Computed values

[HSE06 (partly with r2SCAN force constants) + T-matrix and Boltzmann transport] 4H-SiC, cobalt atom occupying a silicon lattice site, 4H polytype, hexagonal (h) Si site, charge +1, no free-carrier scattering, 1e20 defects/cm³, 300 K, relaxation-time approximation (remark: the same calculation in r2SCAN missed its lab check on dopants that give free carriers; the defect's scattering is probably a little low; from a small supercell, whose images affect the defect strongly): vibrational frequency below which modes carry 50% of the phonon heat flux = 3.3 THz, MFP at the 50% point of the phonon thermal conductivity accumulation function = 1400 nm
[r2SCAN + T-matrix and Boltzmann transport] bixbyite In₂O₃, indium vacancies, S6-symmetric In site, charge -3, no free-carrier scattering, 1e20 defects/cm³, 300 K, relaxation-time approximation (remark: this method missed its lab check on dopants that give free carriers; the defect's scattering is probably a little low; a lower structure may have been missed; this charge state may not be the stable one): vibrational frequency below which modes carry 50% of the phonon heat flux = 1.2 THz, MFP at the 50% point of the phonon thermal conductivity accumulation function = 140 nm
[r2SCAN + T-matrix and Boltzmann transport] As1 Ga1, bismuth atom occupying a gallium lattice site, neutral, 1e20 defects/cm³, 300 K, relaxation-time approximation (remark: this method missed its lab check): vibrational frequency below which modes carry 50% of the phonon heat flux = 2.4 THz, MFP at the 50% point of the phonon thermal conductivity accumulation function = 70 nm
[PBEsol (partly with r2SCAN force constants) + T-matrix and Boltzmann transport] α-Al2O3 (R-3c), Ge on Al's site, charge -3, Ge relaxed off the site, no free-carrier scattering, 1e20 defects/cm³, 300 K, relaxation-time approximation (remark: the same calculation in r2SCAN missed its lab check on dopants that give free carriers; the defect's scattering is probably a little low; may not be converged in the phonon mesh): vibrational frequency below which modes carry 50% of the phonon heat flux = 4.1 THz, MFP at the 50% point of the phonon thermal conductivity accumulation function = 32 nm
[PBEsol (partly with r2SCAN force constants) + T-matrix and Boltzmann transport] alpha-Ga₂O₃ (R3̄c), zirconium atom occupying a gallium lattice site, charge +1, no free-carrier scattering, 1e20 defects/cm³, 300 K, relaxation-time approximation (remark: the same calculation in r2SCAN missed its lab check on dopants that give free carriers; the defect's scattering is probably a little low): vibrational frequency below which modes carry 50% of the phonon heat flux = 2.4 THz, MFP at the 50% point of the phonon thermal conductivity accumulation function = 62 nm
[r2SCAN + T-matrix and Boltzmann transport] Al1 N1, hydrogen atom occupying a nitrogen lattice site, charge -2, H relaxed off the site, like an interstitial beside a vacancy, no free-carrier scattering, 1e20 defects/cm³, 300 K, relaxation-time approximation (remark: this method missed its lab check on dopants that give free carriers; the defect's scattering is probably a little low; its structure depends on the supercell's size): vibrational frequency below which modes carry 50% of the phonon heat flux = 3.1 THz, MFP at the 50% point of the phonon thermal conductivity accumulation function = 500 nm
[HSE06 (partly with r2SCAN force constants) + T-matrix and Boltzmann transport] C (Fd-3m), V on C's site, charge -1, 2 unpaired electrons, no free-carrier scattering, 1e20 defects/cm³, 300 K, relaxation-time approximation (remark: the same calculation in r2SCAN missed its lab check on dopants that give free carriers; leaves out scattering by the defect's spin or reorientation; from a small supercell, whose images affect the defect strongly): vibrational frequency below which modes carry 50% of the phonon heat flux = 5.3 THz, MFP at the 50% point of the phonon thermal conductivity accumulation function = 720 nm
[r2SCAN + T-matrix and Boltzmann transport] Ge, sulfur at a substitutional site, charge +1, 1 unpaired electron, no free-carrier scattering, 1e20 defects/cm³, 300 K, relaxation-time approximation (remark: this method missed its lab check on dopants that give free carriers; leaves out scattering by the defect's spin or reorientation; sensitive to a small gap between the defect's levels): vibrational frequency below which modes carry 50% of the phonon heat flux = 1.1 THz, MFP at the 50% point of the phonon thermal conductivity accumulation function = 410 nm
[HSE06 (partly with r2SCAN force constants) + T-matrix and Boltzmann transport] c-BN, interstitial hydrogen, neutral, 1 unpaired electron, 1e20 defects/cm³, 300 K, relaxation-time approximation (remark: the same calculation in r2SCAN missed its lab check; leaves out scattering by the defect's spin or reorientation; from a small supercell, whose images affect the defect strongly): vibrational frequency below which modes carry 50% of the phonon heat flux = 7.5 THz, MFP at the 50% point of the phonon thermal conductivity accumulation function = 460 nm
[r2SCAN + T-matrix and Boltzmann transport] beta-Si₃N₄ (P6₃/m), gallium atom occupying a silicon lattice site, charge -1, no free-carrier scattering, 1e20 defects/cm³, 300 K, relaxation-time approximation (remark: this method missed its lab check on dopants that give free carriers; the defect's scattering is probably a little low; this method makes the pure crystal's conductivity far too high): vibrational frequency below which modes carry 50% of the phonon heat flux = 3.1 THz, MFP at the 50% point of the phonon thermal conductivity accumulation function = 390 nm
[PBEsol (partly with r2SCAN force constants) + T-matrix and Boltzmann transport] zinc-blende BP, interstitial nitrogen, charge +1, no free-carrier scattering, 1e20 defects/cm³, 300 K, relaxation-time approximation (remark: the same calculation in r2SCAN missed its lab check on dopants that give free carriers; from a small supercell, whose images affect the defect strongly): vibrational frequency below which modes carry 50% of the phonon heat flux = 3.0 THz, MFP at the 50% point of the phonon thermal conductivity accumulation function = 740 nm
[HSE06 (partly with r2SCAN force constants) + T-matrix and Boltzmann transport] Si, fluorine at a substitutional site, neutral, 1 unpaired electron, F relaxed off the site, like an interstitial beside a vacancy, 1e20 defects/cm³, 300 K, relaxation-time approximation (remark: the same calculation in r2SCAN missed its lab check; leaves out scattering by the defect's spin or reorientation; rough, as its spin state depends on the k-points; rough, as an atom is too loosely held to be harmonic): vibrational frequency below which modes carry 50% of the phonon heat flux = 1.1 THz, MFP at the 50% point of the phonon thermal conductivity accumulation function = 1800 nm
[PBEsol (partly with r2SCAN force constants) + T-matrix and Boltzmann transport] cubic BAs (F-43m), interstitial F, charge -1, no free-carrier scattering, 1e20 defects/cm³, 300 K, relaxation-time approximation (remark: the same calculation in r2SCAN missed its lab check on dopants that give free carriers): vibrational frequency below which modes carry 50% of the phonon heat flux = 4.5 THz, MFP at the 50% point of the phonon thermal conductivity accumulation function = 260 nm
[PBEsol (partly with r2SCAN force constants) + T-matrix and Boltzmann transport] rhombohedral Ga1 In1 O4 Zn1 (R3m), oxygen vacancies, ordered model, (1 Zn + 3 In)-coordinated O site, neutral, 1e20 defects/cm³, 300 K, relaxation-time approximation (remark: the same calculation in r2SCAN missed its lab check; the real, disordered material conducts heat much less well; a lower structure may have been missed; this charge state may not be the stable one): vibrational frequency below which modes carry 50% of the phonon heat flux = 1.3 THz, MFP at the 50% point of the phonon thermal conductivity accumulation function = 130 nm
[r2SCAN + T-matrix and Boltzmann transport] wurtzite GaN (P63mc), Er on Ga's site, neutral, 1e20 defects/cm³, 300 K, relaxation-time approximation (remark: this method missed its lab check): vibrational frequency below which modes carry 50% of the phonon heat flux = 3.5 THz, MFP at the 50% point of the phonon thermal conductivity accumulation function = 140 nm
[r2SCAN + T-matrix and Boltzmann transport] In1 P1, gold atom occupying an indium lattice site, neutral, 2 unpaired electrons, 1e20 defects/cm³, 300 K, relaxation-time approximation (remark: this method missed its lab check; leaves out scattering by the defect's spin or reorientation; sensitive to a small gap between the defect's levels): vibrational frequency below which modes carry 50% of the phonon heat flux = 1.8 THz, MFP at the 50% point of the phonon thermal conductivity accumulation function = 100 nm